Calculated properties

formula	symmetry	theory	net magnetic moment [μB/atom]
Be₃SiAs₂Po₂	P4̄m2, No. 115	r2SCAN+rVV10	0.00